Q: What does DFT (PBEsol) give for a bismuth dopant on a selenium site (Bi$_{Se}$) in Zn$_3$S$_2$Se [No. 115] (substitution level 1/8)?
A: The substitution energy E$_{sub}$ is 2.82 eV.

Task: estimate the r2SCAN+rVV10 result for O-site Ge in 2H-barium nickelate [P6₃/mmc] (substitution level 1/18).
Answer: substitution energy E$_{sub}$ 3.15 eV

Task: estimate the HSE06 hybrid DFT result for a chlorine dopant on a boron site (Cl$_{B}$) in Pt$_2$B [No. 194] (substitution level 1/8).
Answer: substitution energy E$_{sub}$ 3.73 eV

Q: What does r2SCAN meta-GGA give for a manganese dopant on a chromium site (Mn$_{Cr}$) in Cr$_2$B [No. 140] (substitution level 1/16)?
A: The substitution energy E$_{sub}$ is 0.08 eV.

Task: estimate the r2SCAN+SOC result for a lanthanum dopant on an yttrium site (La$_{Y}$) in YB$_4$ [No. 127] (substitution level 1/8).
Answer: substitution energy E$_{sub}$ 0.36 eV

Task: estimate the DFT (PBEsol) result for an indium dopant on an yttrium site (In$_{Y}$) in BaYSe$_2$F [No. 123] (substitution level 1/8).
Answer: substitution energy E$_{sub}$ 4.48 eV

Q: What does PET-OMat-S (machine-learned potential) give for a gallium dopant on an indium site (Ga$_{In}$) (next to 1 In and 3 Te) in In$_2$TeSe [No. 187] (substitution level 1/16) (remark: doubtful: it includes the strain energy of another functional's geometry)?
A: The substitution energy E$_{sub}$ is -0.04 eV.

Q: What does r2SCAN meta-GGA give for a mercury dopant on an indium site (Hg$_{In}$) (site 1 of 4) in In$_4$Al$_3$P$_6$As [No. 160] (substitution level 1/12)?
A: The substitution energy E$_{sub}$ is 1.75 eV.

Q: What does r2SCAN meta-GGA give for a magnesium dopant on a silver site (Mg$_{Ag}$) in AgCuGa$_4$ [No. 123] (substitution level 1/4)?
A: The substitution energy E$_{sub}$ is 0.23 eV.

Task: estimate the HSE06 hybrid DFT result for a germanium dopant on a tin site (Ge$_{Sn}$) in PtNi$_5$Sn$_2$ [No. 139] (substitution level 1/8) (remark: doubtful: it includes the strain energy of another functional's geometry).
Answer: substitution energy E$_{sub}$ 0.03 eV

Task: estimate the vdW-DF2 result for a palladium dopant on an iridium site (Pd$_{Ir}$) (site 3 of 4) in V$_2$IrCoGe$_2$ [No. 6] (substitution level 1/8) (remark: doubtful: it includes the strain energy of another functional's geometry).
Answer: substitution energy E$_{sub}$ 1.18 eV

Q: What does MACE-MPA-0 (machine-learned potential) give for As substituting for Bi (site 1 of 2) in Ca2Bi2O7 [Imma] (1 in 8)?
A: The substitution energy E$_{sub}$ is -1.21 eV.

Task: estimate the HSE06 hybrid DFT result for a sodium dopant on a calcium site (Na$_{Ca}$) (site 3 of 3) in Ca$_5$ZnO$_6$ [No. 12] (substitution level 1/20) (remark: doubtful: it includes the strain energy of another functional's geometry).
Answer: substitution energy E$_{sub}$ 5.42 eV

Q: What does DFT (PBEsol) give for a lead dopant on an aluminum site (Pb$_{Al}$) (11-fold site) in Pt$_2$Al$_3$ [No. 164] (substitution level 1/27)?
A: The substitution energy E$_{sub}$ is 2.41 eV.

Q: What does AM05 give for a lead dopant on a tin site (Pb$_{Sn}$) (3-fold site) in SnSTe [No. 160] (substitution level 1/8) (remark: doubtful: it includes the strain energy of another functional's geometry)?
A: The substitution energy E$_{sub}$ is 0.39 eV.

Q: What does r2SCAN meta-GGA give for a bismuth dopant on an antimony site (Bi$_{Sb}$) in Hf$_4$SbAs$_2$P [No. 187] (substitution level 1/4)?
A: The substitution energy E$_{sub}$ is 0.83 eV.

Task: estimate the DFT (PBEsol) result for Pt substituting for Ir in SrLaIr [P21/m] (1 in 8).
Answer: substitution energy E$_{sub}$ -1.06 eV

Task: estimate the OFR2 result for a nitrogen dopant on a carbon site (N$_{C}$) (next to 3 Cr and 3 Ti) in TiCr$_3$C$_2$Si$_2$ [No. 156] (substitution level 1/8) (remark: doubtful: it includes the strain energy of another functional's geometry).
Answer: substitution energy E$_{sub}$ -1.39 eV

Task: estimate the DFT (PBEsol) result for an indium dopant on a molybdenum site (In$_{Mo}$) (site 3 of 3) in HfMoN$_2$ [No. 149] (substitution level 1/9).
Answer: substitution energy E$_{sub}$ 3.39 eV

Q: What does r2SCAN meta-GGA give for a zinc dopant on a cobalt site (Zn$_{Co}$) in Fe$_3$Co$_4$Al [No. 123] (substitution level 1/16) (remark: doubtful: it includes the strain energy of another functional's geometry)?
A: The substitution energy E$_{sub}$ is 0.99 eV.

Q: What does HSE06 hybrid DFT give for a lead dopant on a niobium site (Pb$_{Nb}$) in L21 NbRu$_2$Al (substitution level 1/8)?
A: The substitution energy E$_{sub}$ is 3.38 eV.

Task: estimate the HSE06 hybrid DFT result for an indium dopant on a zinc site (In$_{Zn}$) in Ba$_3$Sr$_3$AgZn$_2$ [No. 157] (substitution level 1/6).
Answer: substitution energy E$_{sub}$ -0.82 eV

Task: estimate the HSE06+D3(BJ) result for Al substituting for Cu in orthorhombic CuGeO3 [Pmma] (1 in 8) (remark: not the ground state; doubtful: it includes the strain energy of another functional's geometry).
Answer: substitution energy E$_{sub}$ -3.92 eV

Q: What does HSE06 hybrid DFT give for a phosphorus dopant on a selenium site (P$_{Se}$) in YTlSSe [No. 186] (substitution level 1/8) (remark: doubtful: it includes the strain energy of another functional's geometry)?
A: The substitution energy E$_{sub}$ is 2.89 eV.